Computed values

Calculations on LiScS2 (R-3m, no. 166) (at p = 2 GPa) with DFT-PBEsol (remark: without LO-TO splitting) yield a highest Γ-point phonon frequency of 375 cm^-1.